| Compound | Space group | Case | Method | ¹⁷O isotropic hyperfine coupling constant [MHz] | Electron–nuclear dipolar coupling constant T for ¹⁷O (A∥ = A_iso + 2T) [MHz] | ¹⁷O quadrupole coupling constant [MHz] | Asymmetry of the EFG tensor | N↑ − N↓ in the atom's Voronoi cell [electrons] | l = 0 projected spin population in the atom's PAW sphere [electrons] |
|---|---|---|---|---|---|---|---|---|---|
| monoclinic HfO2 | P2_1/c | Ir on the Hf site, charge 0, spin 1/2, about C1 symmetry, nucleus: O with 1 Ir at 1.94 Å and 2 Hf at 2.06 to 2.16 Å, 1.94 Å from the atom with the most spin | hybrid DFT (HSE06) | -7.17 | -13.7 | -5.62 | 0.62 | 0.076 | 0.001 |